| Compound | Symmetry | Case | Method | Remark | Result |
|---|---|---|---|---|---|
| TaVO5 | Pmn21 | +1.6% biaxial strain in the (010) plane | PET-OMAD-S+D3(BJ) (machine-learned potential) | - | E_strain 6.366 meV per atom; mean biaxial stress (tension positive) 4.895 GPa |
| beta-quartz silicon dioxide | - | - | WC | - | total-energy difference E − E_P1 -36.23 meV per atom |
| Co3IrSi8 | Cmmm | - | SevenNet-l3i5 (machine-learned potential) | without LO-TO splitting | highest-frequency Γ mode without LO–TO splitting 380 cm⁻¹ |
| AlBNSb | P3m1 | - | DFT (LDA) | - | mean density of states in a window of roughly ±0.2 eV centred on EF 0.246 states/eV per atom |
| CdMgSSe | P3m1 | - | DFT-PBE | without LO-TO splitting | highest-frequency Γ mode without LO–TO splitting 293 cm⁻¹ |
| HfSSe | P3m1 | under +4.5% shear between [0001] and [1-100] | HSE06@PBE | - | calculated smallest direct gap 2.500 eV |
| As3Sb | Pm | - | DFT-PBEsol | - | mean distance between the arsenic site and the 6 closest atoms 2.881 Å |
| GePb2Pd3 | R-3m | - | r²SCAN+SOC | - | mean density of states in a window of roughly ±0.2 eV centred on EF 0.480 states/eV per atom |
| CdCl2-type cobalt(II) chloride | R-3m | - | DFT (r2SCAN) | - | magnetization M 1.00 Bohr magnetons per atom |
| O6SbSr2V | Pm | uniaxial strain ε = +1% along [100] | DFT-PBE | - | maximum distance from Sr to its first-shell neighbors 2.808 Å; average transverse strain -0.370 % |
| Al2NP | P-4m2 | - | DFT-PBEsol | - | lowest Γ-point phonon frequency excluding acoustic modes (imaginary reported as negative) 203.9 cm⁻¹ |
| NbSiC2 | P3m1 | P3m1 order with 25% unlike pairs | DFT (r2SCAN) | - | mean density of states in a window of roughly ±0.4 eV centred on EF 0.250 states/eV per atom |
| BiLaO6Sc2 | P4/mmm | - | DFT-PBEsol | - | electron band mass 0.83 m₀ |
| BaBiKO6Sn | F-43m | under an applied pressure of 12 GPa | PBEsol+D3(BJ)-ATM | - | cell volume per atom 13.1 A^3/atom |
| CdMnSe2 | Cm | -0.8% biaxial strain parallel to (010) | DFT-PBEsol | - | calculated band gap 0.97 eV |
| Hf4S4SeTe3 | R3m | - | DFT-PBEsol | - | cell volume per atom 25.8 A^3/atom |
| Bi2Ge2Te5 | R3m | +2.25% biaxial (0001) strain at constant perpendicular cell length | rev-vdW-DF2 | doubtful: the gap is so narrow that the bands may be inverted | reciprocal of the direction-averaged inverse hole effective mass 0.270 m₀ |
| HgNa2O2 | I4/mmm | +2.4% biaxial strain parallel to (001) | WC | - | calculated smallest direct gap 1.848 eV |
| zinc nitride fluoride | - | two-dimensional crystal | PW91 | doubtful | WF 3.77 eV |
| Ag3Ir3Sb2 | P4mm | - | MACE-MPA-0 (machine-learned potential) | - | cell volume per atom 17.7 A^3/atom |
| CGe2Si | P-4m2 | +1% biaxial strain parallel to (100) | PET-MAD-S 1.6 (machine-learned potential) | - | E_strain 2.383 meV per atom; mean biaxial stress (tension positive) 2.305 GPa |
| Bi2MnTe4 | - | two-dimensional crystal, ε_biax = +2% in plane | RPBE | - | magnetization M 0.71 Bohr magnetons per atom |
| GePb6Sn | P-42m | under an applied pressure of 6 GPa | DFT-PBE | - | mean density of states in a window of roughly ±0.2 eV centred on EF 0.153 states/eV per atom |
| delta3-molybdenum mononitride | - | uniaxial strain ε = +1.2% along [0001] | DFT-PBE | - | mean density of states in a window of roughly ±0.4 eV centred on EF 0.412 states/eV per atom |